Simulation summary

[HISS] Nb4CoIr3Pb4 (P-43m, no. 215): Voigt–Reuss–Hill shear modulus = 71.70 GPa, Hill Young's modulus EH = 190.4 GPa, highest Gamma-point phonon wavenumber of the calculated cell = 252.8 cm⁻¹, ΔH_mix relative to NbIrPb (F-43m) and NbCoPb (F-43m) = 10.37 meV atom⁻¹, polycrystalline Poisson's ratio ν (Hill average) = 0.328, vL (polycrystal) = 4.651 km s⁻¹
[r2SCAN meta-GGA] chalcopyrite BeSiAs2: Voigt–Reuss–Hill shear modulus = 63.95 GPa, Hill Young's modulus EH = 152.9 GPa, elastic constant C11 = 146.8 GPa, elastic constant C12 = 51.56 GPa, elastic constant C13 = 52.11 GPa, elastic constant C33 = 149.3 GPa
[PET-MAD-S 1.6 (machine-learned potential)] SnGeSe2Te2 (P1): Voigt–Reuss–Hill shear modulus = 10.26 GPa, Hill Young's modulus EH = 25.57 GPa, highest Gamma-point phonon wavenumber of the calculated cell = 266.7 cm⁻¹, polycrystalline Poisson's ratio ν (Hill average) = 0.246, vL (polycrystal) = 2.462 km s⁻¹, isotropic aggregate VS = 1.429 km s⁻¹
[PET-OMAD-S (machine-learned potential)] Ba5SeS3Te (Cm, no. 8): Voigt–Reuss–Hill shear modulus = 21.55 GPa, Hill Young's modulus EH = 54.75 GPa, highest Gamma-point phonon wavenumber of the calculated cell = 196.8 cm⁻¹, ΔH_mix relative to Ba5Se4Te (I4/m) and Ba5S4Te (I4/m) = 2.368 meV atom⁻¹, polycrystalline Poisson's ratio ν (Hill average) = 0.270, vL (polycrystal) = 3.796 km s⁻¹
[PET-OMat-S (machine-learned potential)] LaPdSi (P63/mmc, no. 194): Voigt–Reuss–Hill shear modulus = 22.70 GPa, Hill Young's modulus EH = 62.54 GPa, elastic constant C11 = 136.2 GPa, elastic constant C12 = 98.69 GPa, elastic constant C13 = 53.25 GPa, elastic constant C33 = 106.1 GPa
[MACE-MPA-0 (machine-learned potential)] Zr2TiNi4Ge4 (Immm, no. 71): Voigt–Reuss–Hill shear modulus = 81.75 GPa, Hill Young's modulus EH = 208.5 GPa, highest Gamma-point phonon wavenumber of the calculated cell = 285.4 cm⁻¹, ΔH_mix relative to Zr3Ni4Ge4 (Immm) and Ti3Ni4Ge4 (Immm) = 11.41 meV atom⁻¹, polycrystalline Poisson's ratio ν (Hill average) = 0.275, vL (polycrystal) = 5.863 km s⁻¹
[EAM (force field)] TaW2Mo4 (I4mm, no. 107): Voigt–Reuss–Hill shear modulus = 121.2 GPa, Hill Young's modulus EH = 316.3 GPa, elastic constant C11 = 433.3 GPa, elastic constant C12 = 187.0 GPa, elastic constant C13 = 188.8 GPa, elastic constant C33 = 433.6 GPa
[PET-OMat-S (machine-learned potential)] Rb4Mg4Bi3As (I4mm): Voigt–Reuss–Hill shear modulus = 11.93 GPa, Hill Young's modulus EH = 29.15 GPa, highest Gamma-point phonon wavenumber of the calculated cell = 248.4 cm⁻¹, ΔH_mix relative to RbMgAs (P4/nmm) and RbMgBi (P4/nmm) = 12.33 meV atom⁻¹, polycrystalline Poisson's ratio ν (Hill average) = 0.222, vL (polycrystal) = 2.739 km s⁻¹
[MACE-MPA-0 (machine-learned potential)] PdInPb (Ima2, no. 46): Voigt–Reuss–Hill shear modulus = 19.82 GPa, Hill Young's modulus EH = 53.86 GPa, highest Gamma-point phonon wavenumber of the calculated cell = 150.9 cm⁻¹, ΔH_mix relative to PdIn2 (I4/mcm) and PdPb2 (I4/mcm) = 11.46 meV atom⁻¹, polycrystalline Poisson's ratio ν (Hill average) = 0.358, vL (polycrystal) = 2.924 km s⁻¹
[GGA-PBEsol] In2Ti2O7 (C2/m): Voigt–Reuss–Hill shear modulus = 42.79 GPa, Hill Young's modulus EH = 116.1 GPa, polycrystalline Poisson's ratio ν (Hill average) = 0.356, vL (polycrystal) = 6.306 km s⁻¹, isotropic aggregate VS = 2.980 km s⁻¹
[PET-OMat-S (machine-learned potential)] LaAgMo2O8 (I-4, no. 82): Voigt–Reuss–Hill shear modulus = 22.34 GPa, Hill Young's modulus EH = 60.59 GPa, elastic constant C11 = 106.5 GPa, elastic constant C12 = 58.91 GPa, elastic constant C13 = 50.75 GPa, elastic constant C33 = 98.57 GPa
[MACE-MPA-0+D3(BJ) (machine-learned potential)] Cs2HgTe2 (Ibam, no. 72): Voigt–Reuss–Hill shear modulus = 6.73 GPa, Hill Young's modulus EH = 17.85 GPa, highest Gamma-point phonon wavenumber of the calculated cell = 121.9 cm⁻¹, polycrystalline Poisson's ratio ν (Hill average) = 0.326, vL (polycrystal) = 2.220 km s⁻¹, isotropic aggregate VS = 1.129 km s⁻¹
[PET-OMat-S (machine-learned potential)] Ti4Co4Cu4Ga2AlIn (I-42m, no. 121): Voigt–Reuss–Hill shear modulus = 42.95 GPa, Hill Young's modulus EH = 117.5 GPa, highest Gamma-point phonon wavenumber of the calculated cell = 320.9 cm⁻¹, ΔH_mix relative to Ti2Co2Cu2GaAl (P-4m2) and Ti2Co2Cu2GaIn (P-4m2) = -3.321 meV atom⁻¹, polycrystalline Poisson's ratio ν (Hill average) = 0.368, vL (polycrystal) = 5.243 km s⁻¹
[DFT-LDA] cubic antiperovskite Ca3GeO: Voigt–Reuss–Hill shear modulus = 57.52 GPa, Hill Young's modulus EH = 135.8 GPa, elastic constant C11 = 151.7 GPa, elastic constant C12 = 30.39 GPa, elastic constant C44 = 55.52 GPa, polycrystalline Poisson's ratio ν (Hill average) = 0.180
[DFT-LDA] KLi2As (Pmmn): Voigt–Reuss–Hill shear modulus = 17.04 GPa, Hill Young's modulus EH = 41.76 GPa, polycrystalline Poisson's ratio ν (Hill average) = 0.225, vL (polycrystal) = 4.419 km s⁻¹, isotropic aggregate VS = 2.632 km s⁻¹, Debye temperature from elastic constants = 311.6 K
[GGA-PBEsol] Ti3RhCo4Ir4 (P2/m): Voigt–Reuss–Hill shear modulus = 140.8 GPa, Hill Young's modulus EH = 361.4 GPa, highest Gamma-point phonon wavenumber of the calculated cell = 292.7 cm⁻¹, ΔH_mix relative to Ti3RhCo8 (P2/m) and Ti3RhIr8 (P2/m) = -10.36 meV atom⁻¹, polycrystalline Poisson's ratio ν (Hill average) = 0.283, vL (polycrystal) = 5.854 km s⁻¹
[PET-OMAD-S (machine-learned potential)] Ca2PdAl3 (P63/mmc, no. 194): Voigt–Reuss–Hill shear modulus = 45.31 GPa, Hill Young's modulus EH = 110.8 GPa, elastic constant C11 = 118.9 GPa, elastic constant C12 = 36.22 GPa, elastic constant C13 = 39.11 GPa, elastic constant C33 = 133.9 GPa
[PET-MAD-S 1.6 (machine-learned potential)] Mg4AlSn (P4/mmm): Voigt–Reuss–Hill shear modulus = 26.17 GPa, Hill Young's modulus EH = 65.11 GPa, elastic constant C11 = 77.02 GPa, elastic constant C12 = 20.85 GPa, elastic constant C13 = 28.57 GPa, elastic constant C33 = 71.22 GPa
[MACE-MPA-0 (machine-learned potential)] FeCoPt (I4mm, no. 107): Voigt–Reuss–Hill shear modulus = 82.92 GPa, Hill Young's modulus EH = 218.1 GPa, elastic constant C11 = 346.1 GPa, elastic constant C12 = 77.44 GPa, elastic constant C13 = 168.1 GPa, elastic constant C33 = 249.1 GPa
[GGA-PBEsol] SrScCuTe3 (P21/m, no. 11): Voigt–Reuss–Hill shear modulus = 21.86 GPa, Hill Young's modulus EH = 55.92 GPa, polycrystalline Poisson's ratio ν (Hill average) = 0.279, vL (polycrystal) = 3.510 km s⁻¹, isotropic aggregate VS = 1.943 km s⁻¹, Debye temperature from elastic constants = 213.1 K
[PET-OMat-S (machine-learned potential)] Sr2AgCuBiAs (Cm, no. 8): Voigt–Reuss–Hill shear modulus = 25.95 GPa, Hill Young's modulus EH = 64.84 GPa, highest Gamma-point phonon wavenumber of the calculated cell = 193.8 cm⁻¹, ΔH_mix relative to Sr2AgCuAs2 (P-6m2) and Sr2AgCuBi2 (P-6m2) = 18.04 meV atom⁻¹, polycrystalline Poisson's ratio ν (Hill average) = 0.249, vL (polycrystal) = 3.461 km s⁻¹
[SevenNet-0 (machine-learned potential)] Sr2YS3 (P-3m1, no. 164): Voigt–Reuss–Hill shear modulus = 29.79 GPa, Hill Young's modulus EH = 75.39 GPa, elastic constant C11 = 93.06 GPa, elastic constant C12 = 31.67 GPa, elastic constant C13 = 38.48 GPa, elastic constant C33 = 78.57 GPa
[PET-OMat-S (machine-learned potential)] Fe2Ge (P-62m, no. 189): Voigt–Reuss–Hill shear modulus = 27.39 GPa, Hill Young's modulus EH = 76.37 GPa, elastic constant C11 = 185.7 GPa, elastic constant C12 = 157.7 GPa, elastic constant C13 = 97.04 GPa, elastic constant C33 = 111.6 GPa
[MACE-MPA-0 (machine-learned potential)] V2W5 (C2/m, no. 12): Voigt–Reuss–Hill shear modulus = 112.9 GPa, Hill Young's modulus EH = 303.3 GPa, polycrystalline Poisson's ratio ν (Hill average) = 0.343, vL (polycrystal) = 5.481 km s⁻¹, isotropic aggregate VS = 2.680 km s⁻¹, Debye temperature from elastic constants = 360.2 K